With PET-OMat-S (machine-learned potential), we obtain for VSn3Se8 in P-3m1, No. 164 (remark: doubtful: it includes the strain energy of another functional's geometry) a formation energy of -0.4 eV/atom.
Calculations on r-TiAl2 (+1.5% biaxial strain in the (001) plane) with DFT-r2SCAN yield a density of states within about 0.4 eV of the Fermi level of 0.422 states/eV per atom, an energy relative to the unstrained cell of 5.064 meV/atom and a mean in-plane stress, positive in tension of 3.510 GPa.
Calculations on SrCd3Ga2 in P6/mmm, No. 191 (on the lattice of SrAg3Ga2) with DFT-PBEsol yield a calculated band gap of 0.0 eV.
With DFT-r2SCAN, we obtain for MgCu2O3 in Pmmn (+2.25% shear strain between [001] and [010]) a density of states within about 0.4 eV of the Fermi level of 0.350 states/eV per atom, an energy relative to the unstrained cell of 0.610 meV/atom and a shear stress of 0.868 GPa.